DFT results

Task: estimate the r2SCAN meta-GGA result for a neutral Rh-on-Sn antisite in Rh3Sn [P63/mmc] (24-atom cell, Sn-rich).
Answer: formation energy 1.91 eV

Q: What does r2SCAN+SOC give for a neutral Cu-on-Mg antisite defect in Mg₃Y₃IrAgCu [P3, #143] (27-atom cell, from the pure elements) (remark: doubtful: it includes the strain energy of another functional's geometry)?
A: The formation energy is 0.41 eV.

Task: estimate the PET-MAD-S 1.6 (machine-learned potential) result for a neutral vacancy on the Se sublattice (5-fold site) in Ca₆YSe₈ [Fm3̄m, #225] (30-atom cell, from the pure elements).
Answer: formation energy 1.53 eV

Task: estimate the optB88-vdW result for a neutral vacancy on the Tl sublattice (6-fold site) in Tl₅Se₂I [I4/mcm, #140] (32-atom cell, from the pure elements) (remark: doubtful: it includes the strain energy of another functional's geometry).
Answer: formation energy 1.11 eV

Task: estimate the AM05 result for a neutral H interstitial in VNbCSn [P3̄m1, #164] (32-atom cell, from the pure elements) (remark: doubtful: it includes the strain energy of another functional's geometry).
Answer: formation energy 0.65 eV

Task: estimate the r2SCAN meta-GGA result for a neutral La interstitial in SrLa3Al8 [Cm] (36-atom cell, from the pure elements).
Answer: formation energy 5.32 eV

Task: estimate the HSE06 hybrid DFT result for a neutral Sn vacancy (site 3 of 3) in Ba2Pt3AgSn4 [P-4m2] (30-atom cell, from the pure elements) (remark: doubtful: it includes the strain energy of another functional's geometry).
Answer: formation energy 1.42 eV

Task: estimate the r2SCAN meta-GGA result for a neutral vacancy on the At sublattice in GeBrAt [P3m1, #156] (27-atom cell, from the pure elements) (remark: doubtful: it includes the strain energy of another functional's geometry).
Answer: formation energy 2.40 eV

Q: What does r2SCAN meta-GGA give for a neutral In vacancy (6-fold site) in MnSnIn4S8 [R3m] (28-atom cell, from the pure elements) (remark: not the ground state; doubtful)?
A: The formation energy is 2.09 eV.

Task: estimate the DFT (PBEsol) result for a neutral B interstitial in BaFe₂Al₉ [P6/mmm, #191] (24-atom cell, from the pure elements).
Answer: formation energy 0.94 eV

Q: What does PET-OMAD-S (machine-learned potential) give for a neutral Ru-on-Al antisite defect (14-fold site) in RuRh₂Al₃ [P4/mmm, #123] (24-atom cell, from the pure elements)?
A: The formation energy is 2.87 eV.

Task: estimate the DFT (PBEsol) result for a neutral Ga-on-Sc antisite defect in ordered Sc₀.₅Ga₀.₅N [R3̄m, #166] (28-atom cell, from the pure elements).
Answer: formation energy 3.70 eV

Q: What does optB86b-vdW give for a neutral H interstitial in Hf₃GeO₈ [P2/m, #10] (24-atom cell, from the pure elements) (remark: doubtful: it includes the strain energy of another functional's geometry)?
A: The formation energy is 1.31 eV.

Q: What does DFT-LDA give for a neutral Sn-on-In antisite defect in In₃Sn [Pm3̄m, #221] (32-atom cell, In-rich) (remark: doubtful: it includes the strain energy of another functional's geometry)?
A: The formation energy is -0.23 eV.

Q: What does HSE06 hybrid DFT give for a neutral Si vacancy (site 2 of 5) in Sn3Si5C3Ge5 [Pm] (32-atom cell, from the pure elements) (remark: doubtful: it includes the strain energy of another functional's geometry)?
A: The formation energy is 2.82 eV.

Task: estimate the r2SCAN meta-GGA result for a neutral Zr-on-Ru antisite defect in ZrRuAu₂ [P4/mmm, #123] (32-atom cell, from the pure elements).
Answer: formation energy 0.84 eV

Task: estimate the r2SCAN+rVV10 result for a neutral Nb-on-Co antisite defect in NbCoAl₅ [P4/mmm, #123] (28-atom cell, from the pure elements).
Answer: formation energy 3.51 eV

Task: estimate the r2SCAN+rVV10 result for a neutral vacancy on the Ag sublattice (10-fold site) in Ag₆ZnSn₂ [Immm, #71] (27-atom cell, from the pure elements).
Answer: formation energy 0.72 eV

Q: What does r2SCAN meta-GGA give for a neutral vacancy on the Ge sublattice in NaGaGeO₄ [I4̄, #82] (35-atom cell, from the pure elements)?
A: The formation energy is 11.64 eV.

Q: What does r2SCAN meta-GGA give for a neutral Rh-on-Mg antisite defect in MgRh₂Si [P4/mmm, #123] (32-atom cell, from the pure elements)?
A: The formation energy is 1.14 eV.

Task: estimate the DFT (PBEsol) result for a neutral H interstitial in TiCu3S4 [P-43m] (32-atom cell, from the pure elements).
Answer: formation energy -0.08 eV

Q: What does r2SCAN meta-GGA give for a neutral vacancy on the Se sublattice (site 6 of 6) in ordered CdS₀.₂₅Se₀.₇₅ [Pm, #6] (32-atom cell, from the pure elements)?
A: The formation energy is 3.10 eV.

Q: What does SCAN give for a neutral vacancy on the Se sublattice (next to 4 Ni) in PdNi₅Se₈ [I4̄m2, #119] (28-atom cell, from the pure elements) (remark: doubtful: it includes the strain energy of another functional's geometry)?
A: The formation energy is 1.79 eV.

Q: What does MACE-MPA-0 (machine-learned potential) give for a neutral Si-on-Al antisite in LaAl2Si2 [I4/mmm] (45-atom cell, from the pure elements)?
A: The formation energy is 0.53 eV.